crystal & symmetry & theory & formation energy [eV per atom] \\
\hline
monoclinic Pb$_{2}$ZnSnSe$_{4}$ & P2/m & PBEsol & -0.43 \\
BeAg2TiSe4 & I-42m & r2SCAN+D3(BJ) & -0.63 \\